First-principles data

## TaIBr$_{3}$ (No. 71)
r2SCAN+rVV10 results
5d-projected electron count per Ta site in the occupied bands: 3.7
5p-projected electron count per I site in the occupied bands: 5.2
barycentre of the filled part of the I 5p band referenced to the valence band edge E$_{v}$: -1.97 eV
4p-projected electron count per Br site in the occupied bands: 5.2
barycentre of the filled part of the Br 4p band referenced to the valence band edge E$_{v}$: -2.93 eV

## Ba6AgAu5 (Immm)
r2SCAN results
5p-projected electron count per Ba site in the occupied bands: 6.0
barium 5p band centre (filled states only, Fermi level at zero): -14.35 eV
4d-projected electron count per Ag site in the occupied bands: 9.9
silver 4d band centre (filled states only, Fermi level at zero): -5.01 eV
5d-projected electron count per Au site in the occupied bands: 9.9
gold 5d band centre (filled states only, Fermi level at zero): -4.55 eV